* ordered inverse spinel zinc orthostannate (P4$_1$22), substitutional As impurity at the Sn site, each chemical potential set to the energy per atom of the pure element: r2SCAN with HSE06 band edges (remark: not checked against measurements) formation energy with Fermi level in mid gap 0.91 eV, most stable charge with Fermi level in mid gap 1 e
* a Ga vacancy near the interface of HfO2 on GaN(0001), 4.2 Å into the GaN from interface 2, the N face, (000-1), of GaN against HfO2, at a site bonded to 4 N: HSE06 (remark: one site in one model; the defect moves or rebonds away from this site; includes a wider rearrangement of the stack; not converged with the cell's size; this method missed its lab check) vertical level above valence band of GaN (charge +4 to +3) 1.20 eV, relaxation energy after the vertical transition (charge +4 to +3) 0.68 eV, vertical level above valence band of GaN (charge +3 to +4) -0.14 eV, relaxation energy after the vertical transition (charge +3 to +4) 0.66 eV, mass-weighted displacement ΔQ between the charge states (+4/+3) 2.1 amu^½ Å
* nitrogen dangling bond with two Al neighbours and one Ga neighbour plus an added F atom, near the interface of Si$_3$N$_4$ grown on the polar faces of Al$_{0.25}$Ga$_{0.75}$N, 1.0 Å from the Si$_3$N$_4$/N-face Al$_{0.25}$Ga$_{0.75}$N(000$\bar{1}$) interface (interface 2), on the Al$_{0.25}$Ga$_{0.75}$N side: HSE06 (remark: one site in one model; the passivant doesn't stay bonded at the defect; the defect moves or rebonds away from this site; its depth differs with its charge) net spin moment (charge state -2) 0.00 μB, length of the F atom's shortest bond, to Al (charge state -2) 1.873 Å, intrinsic atomic orbital (IAO) charge of the F atom (charge state -2) -0.54 e
* TiAl3 (I4/mmm), Mn migration by the vacancy mechanism, starting from Mn on Al's site and a vacancy of Al, whose lowest pair has Mn moved to Ti's site: PBEsol on r2SCAN geometries (remark: not checked against measurements; a lower, disordered structure isn't counted; the host rearranges differently round the pair and the lone vacancy) solute-vacancy binding energy (positive if they attract) 0.24 eV
* gaseous Sn(Me-amd)2, name: bis(N,N'-dimethylacetamidinato)tin: ωB97X-D3(BJ) shortest Sn-N distance (center to ligand) 2.176 Å, longest Sn-N distance (center to ligand) 2.364 Å, smallest N-Sn-N angle 58 degrees, largest N-Sn-N angle 126 degrees
* H$_2$O$_2$ on an otherwise clean Ni(111) surface, coverage 1.20 per nm², reacted: split into 2 × OH (on Ni), 1 O-O bond opened: vdW-DF2 (remark: the same calculation in r2SCAN+rVV10 missed its lab check; other products may be lower) reactive adsorption energy from the gas (negative if exothermic) -3.94 eV
* the gas-phase ligand exchange Sc(C2H5)2Cl + Zn(C2H5)2 → Sc(C2H5)3 + Zn(C2H5)Cl: collision-limit rate theory on PW6B95-D3(BJ)//ωB97X-D3(BJ) (remark: not checked against measurements; no saddle was found, and the real rate may be far lower) log10 of an upper bound on the rate constant in cm³ molecule⁻¹ s⁻¹ (100 °C, high-pressure limit) -20.2, log10 of an upper bound on the rate constant in cm³ molecule⁻¹ s⁻¹ (200 °C, high-pressure limit) -17.8, log10 of an upper bound on the rate constant in cm³ molecule⁻¹ s⁻¹ (300 °C, high-pressure limit) -16.3, log10 of an upper bound on the rate constant in cm³ molecule⁻¹ s⁻¹ (400 °C, high-pressure limit) -15.2
* cluster of 2 Mg atoms on the bare AlN(10$\bar{1}$0) surface, most stable structure located, not reacted with the substrate: PBEsol (remark: the same calculation in r2SCAN+rVV10 missed its lab check; the program warned about an electronic state) binding energy per atom against isolated adatoms (positive if bound) 0.00 eV, energy to detach one atom as an isolated adatom 0.00 eV, energy per atom relative to the bulk metal 0.28 eV, binding energy per atom against free atoms (positive if bound) 1.44 eV
* Mg_4 on α-cristobalite SiO$_2$(101) with 4.9 F/nm², most stable structure located, not reacted with the substrate: r2SCAN+rVV10 (remark: this method missed its lab check) binding energy per atom against isolated adatoms (positive if bound) 0.38 eV, energy to detach one atom as an isolated adatom 1.00 eV, energy per atom relative to the bulk metal 1.30 eV, binding energy per atom against free atoms (positive if bound) 0.51 eV, energy to split into adsorbed clusters of 2 and 2 atoms 1.29 eV
* CuAu-type As$_2$GaIn, substitutional Si impurity at the In site next to a vacant In site, ordered alloy, lowest-energy configuration for each charge state: DD-r2SCAN (remark: the spin is unsure; not checked against measurements) relaxation volume (charge 0) -35.8 Å³, slope of the formation energy with tensile biaxial strain in the (001) plane (charge 0) 179 meV/%, slope of the formation energy with tensile strain under uniaxial stress along [100] of the tetragonal cell (charge 0, minimum over orientations) 52 meV/%, slope of the formation energy with tensile strain under uniaxial stress along [100] of the tetragonal cell (charge 0, maximum over orientations) 123 meV/%
* unmodified cobalt (0001), ordered monolayer of the carboxylic acid C11H5F17O2 (R-COOH → RCOO* + ½ H2, R = 1H,1H,2H,2H-perfluorodecyl), areal density 3.81 nm⁻², 2-molecule supercell: optB88-vdW on rev-vdW-DF2 geometries (remark: not checked against measurements) reaction energy per molecule (from the uncoated surface and the gas, negative if favourable) -2.26 eV
* gas-phase reaction TaF$_5$ + PH$_3$ → Ta(PH$_2$)F$_4$ + HF: ωB97X-D3(BJ) activation entropy at 298 K and 1 bar (from separated reactants, singlet path) -148.4 J/(mol K), zero-point contribution to the activation enthalpy (from separated reactants, singlet path) 0.8 kJ/mol
* an extra Rh atom in phosphosilicate glass with one P to eight Si, charge +2, Fermi level at mid-gap, mean over cells' lowest sites: r2SCAN (remark: not checked against measurements; the glass is a bond-switching model) solution energy (against bulk Rh) 5.37 eV, solution energy (against a free Rh atom) -0.04 eV
* reaction SiIOCH$_3$* → SiOCH$_3$* + I* on Si-terminated ZrSi$_2$(021) (axes c < a < b): r2SCAN+rVV10//rev-vdW-DF2 (remark: not checked against measurements) reaction energy (each species adsorbed separately) -0.97 eV
* clean (1$\bar{1}$02)-oriented α-Al$_2$O$_3$ surface, Hf atom (bonded to 4 Cl, and to 2 O of the surface) of intact adsorbed HfCl4, coverage = 0.82/nm2: r2SCAN ΔSCF on r2SCAN+rVV10 geometries (remark: not checked against measurements; less sure for a transition metal in a compound) core-level Hf 4f7/2 binding-energy shift (relative to Hf bonded to 4 Cl in gaseous HfCl4) -1.88 eV, initial-state part of the Hf 4f7/2 shift (relative to Hf bonded to 4 Cl in gaseous HfCl4) -0.79 eV, final-state (screening) part of the Hf 4f7/2 shift (relative to Hf bonded to 4 Cl in gaseous HfCl4) -1.09 eV
* bare wurtzite ZnO(10$\bar{1}$0) after O → 2 Cl substitution at 4.5 nm⁻², recoil ejection of ZnCl from the surface, kick away from the surface along its normal, on ZnCl as a whole incl. bridging ligands, 1 Zn-O, 2 Zn-Cl and 1 Cl-Zn anchoring bonds, Zn 1.23 Å below the topmost atom, 1.34 nm² cell, 0 K: r2SCAN molecular dynamics (remark: not checked against measurements; may be off, as the trajectory didn't conserve energy well; the threshold for a recoil of one of its atoms alone could be quite different) threshold recoil energy (at which the Zn leaves as Zn2Cl4) 9.01 eV